DFT results

Q: What does r²SCAN give for a Ga atom (bonded to 4 O at 1.83 to 1.87 Å) (the highest in coupling of 3 such) in amorphous Ga-Zn oxide (Ga:Zn = 1:2) (defect-free, quenched sample 5) (remark: such values missed their lab check; a learned potential made the glass)?
A: The quadrupole coupling C_Q of ⁷¹Ga is 16.1 MHz and the field-gradient asymmetry η is 0.37.

Task: estimate the LAK on r2SCAN geometries result for a Ga atom (bonded to 5 O; 3.46 Å from the defect) at interstitial H (charge -1; as a hydroxyl; nearest metals Ga at 2.3 Å, Ga at 2.7 Å, Ga at 2.7 Å, Ga at 2.7 Å and In at 2.8 Å) in amorphous indium gallium oxide with an atomic In:Ga ratio of 1:5 (remark: such values missed their lab check; a learned potential made the glass; metals trap two of the electrons, and in HSE06 such forms are almost never as stable as charge +1; includes a lasting rearrangement of the glass).
Answer: quadrupole coupling C_Q of ⁷¹Ga 25.6 MHz

Task: estimate the HSE06 on r2SCAN geometries result for a Ga atom (bonded to 5 O at 1.87 to 2.09 Å) in Ga₂O₃ in the amorphous phase (defect-free, quenched sample 5) (remark: such values missed their lab check; a learned potential made the glass).
Answer: quadrupole coupling C_Q of ⁷¹Ga -14.4 MHz

Q: What does HSE06 on r2SCAN geometries give for a Ga atom (bonded to 5 O at 1.83 to 2.00 Å) in amorphous indium gallium oxide with an atomic In:Ga ratio of 1:2 (defect-free, quenched sample 4) (remark: such values missed their lab check; a learned potential made the glass)?
A: The quadrupole coupling C_Q of ⁷¹Ga is -14.4 MHz.

Q: What does r²SCAN give for a Ga atom (bonded to 4 O; 3.96 Å from the defect) at interstitial H (charge +1; as a hydroxyl; nearest metals Ga at 2.4 Å, Zn at 2.5 Å, In at 2.6 Å, In at 3.1 Å and Zn at 3.1 Å) in a-InGaZnO₄ (cooling rate 3 K/ps) (remark: such values missed their lab check; a learned potential made the glass)?
A: The quadrupole coupling C_Q of ⁷¹Ga is 19.9 MHz and the field-gradient asymmetry η is 0.65.

Task: estimate the HSE06 on r2SCAN geometries result for a Ga atom (bonded to 4 O; 3.04 Å from the defect) at interstitial H (charge -1; as H on metal; nearest metals Zn at 1.6 Å, Zn at 1.7 Å, Ga at 2.5 Å, Zn at 2.5 Å and Ga at 3.0 Å) in In-Ga-Zn oxide (amorphous, 2:1:3 metal atomic ratio) (remark: such values missed their lab check; a learned potential made the glass; usually not the lowest form at this charge).
Answer: quadrupole coupling C_Q of ⁷¹Ga 20.4 MHz

Task: estimate the r²SCAN result for a Ga atom (bonded to 4 O; 3.25 Å from the defect) at an O vacancy holding two H (charge 0; as two H on metals; the missing O was bonded to 2 In and 2 Zn; nearest metals Zn at 1.8 Å, In at 2.2 Å, In at 2.4 Å, Zn at 2.6 Å and Ga at 3.3 Å) in amorphous In-Ga-Zn oxide (In:Ga:Zn = 1:1:2) (remark: such values missed their lab check; a learned potential made the glass).
Answer: quadrupole coupling C_Q of ⁷¹Ga 15.1 MHz and field-gradient asymmetry η 0.48

Q: What does HSE06 on r2SCAN geometries give for a Ga atom (bonded to 5 O; 2.89 Å from the defect) at interstitial H (charge +1; as a hydroxyl; nearest metals Zn at 2.2 Å, Zn at 2.4 Å, In at 2.6 Å, Zn at 2.6 Å and Ga at 2.9 Å) in amorphous In-Ga-Zn oxide (In:Ga:Zn = 1:3:2) (remark: such values missed their lab check; a learned potential made the glass)?
A: The quadrupole coupling C_Q of ⁷¹Ga is 33.0 MHz.

Q: What does r²SCAN give for a Ga atom (bonded to 4 O; 3.95 Å from the defect) at interstitial H (charge -1; as H on metal; nearest metals Zn at 1.7 Å, Zn at 1.7 Å, Ga at 2.6 Å, Ga at 3.1 Å and In at 3.3 Å) in In-Ga-Zn oxide (amorphous, 1:4:1 metal atomic ratio) (remark: such values missed their lab check; a learned potential made the glass; usually not the lowest form at this charge)?
A: The quadrupole coupling C_Q of ⁷¹Ga is -19.2 MHz and the field-gradient asymmetry η is 0.70.

Task: estimate the r²SCAN result for a Ga atom (bonded to 4 O; 3.34 Å from the defect) at interstitial H (charge +1; as a hydroxyl; nearest metals In at 2.5 Å, In at 2.5 Å, In at 2.6 Å, In at 3.1 Å and Ga at 3.3 Å) in amorphous In-Ga-Zn oxide (In:Ga:Zn = 3:2:1) (remark: such values missed their lab check; a learned potential made the glass).
Answer: quadrupole coupling C_Q of ⁷¹Ga 21.4 MHz and field-gradient asymmetry η 0.17

Q: What does r²SCAN give for a Ga atom (bonded to 4 O; 3.50 Å from the defect) at interstitial H (charge +1; as a hydroxyl; nearest metals Ga at 2.5 Å, In at 2.6 Å, In at 2.8 Å, In at 2.8 Å and In at 3.1 Å) in amorphous In-Ga-Zn oxide (In:Ga:Zn = 2:3:1) (remark: such values missed their lab check; a learned potential made the glass)?
A: The quadrupole coupling C_Q of ⁷¹Ga is -17.0 MHz and the field-gradient asymmetry η is 0.36.

Q: What does HSE06 on r2SCAN geometries give for a Ga atom (bonded to 4 O; 3.77 Å from the defect) at an O vacancy (charge 0; the missing O was bonded to 2 In and 1 Ga; nearest metals Zn at 1.5 Å, Ga at 1.8 Å, In at 2.2 Å, In at 2.4 Å and In at 3.7 Å) in amorphous In-Ga-Zn oxide (In:Ga:Zn = 1:2:1) (remark: such values missed their lab check; a learned potential made the glass; the sign means little, as η is near 1)?
A: The quadrupole coupling C_Q of ⁷¹Ga is -11.1 MHz.